{"formula": "NiAs-type PtSn", "sg": "P63/mmc", "case": "-3% uniaxial strain along [11-20]", "xc": "MACE-MPA-0 (machine-learned potential)", "remark": "without LO-TO splitting", "maximum zone-center phonon frequency (no LO-TO splitting) [cm-1]": 162}
{"formula": "CdHgSSe", "sg": "Pmm2", "xc": "revPBE", "remark": "without LO-TO splitting", "maximum zone-center phonon frequency (no LO-TO splitting) [cm-1]": 226}
{"formula": "MoSeTe", "sg": "P-6m2", "case": "-4.5% biaxial strain in the (0001) plane, other dimensions held", "xc": "r²SCAN+D3(BJ)", "remark": "without LO-TO splitting", "maximum zone-center phonon frequency (no LO-TO splitting) [cm-1]": 359}
{"formula": "AlAs2Ga2N", "sg": "Pm", "xc": "MACE-MPA-0 (machine-learned potential)", "remark": "without LO-TO splitting", "maximum zone-center phonon frequency (no LO-TO splitting) [cm-1]": 460}
{"formula": "tetragonal IrV", "xc": "PET-OMat-S (machine-learned potential)", "remark": "without LO-TO splitting", "maximum zone-center phonon frequency (no LO-TO splitting) [cm-1]": 227}
{"formula": "L10 NiPt", "sg": "P4/mmm", "xc": "DFT (PBE)", "remark": "without LO-TO splitting", "maximum zone-center phonon frequency (no LO-TO splitting) [cm-1]": 230}
{"formula": "As3Ga4P", "sg": "Amm2", "xc": "DFT (PBEsol)", "remark": "without LO-TO splitting", "maximum zone-center phonon frequency (no LO-TO splitting) [cm-1]": 339}
{"formula": "CN2Nb2Zr", "sg": "Immm", "xc": "MACE-MPA-0 (machine-learned potential)", "remark": "without LO-TO splitting", "maximum zone-center phonon frequency (no LO-TO splitting) [cm-1]": 536}